* amorphous NiAl (a-NiAl), rapidly cooled from the liquid state: r2SCAN on PBEsol geometries (remark: a learned potential made the glass) g(E<sub>F</sub>) 0.42 states/(eV atom), energy above the Pm-3m crystal 0.234 eV/atom
* amorphous InGaZnO4 of low density (5.53 g/cm³), O atom (bonded to 2 Ga and 2 Zn; to 1 Ga and 2 Zn without the defect; 3.44 Å from the defect) at an O vacancy holding one H (charge -1; as H on metal; the missing O was bonded to 2 In and 1 Ga; nearest metals In at 1.4 Å, In at 2.1 Å, Ga at 2.7 Å, Ga at 3.2 Å and Zn at 3.2 Å): LAK on r2SCAN geometries (remark: such values missed their lab check; a learned potential made the glass; it may ionize in a larger cell; metals trap two of the electrons, and in HSE06 such forms are almost never as stable as charge +1) ¹⁷O quadrupolar coupling constant C_Q -4.57 MHz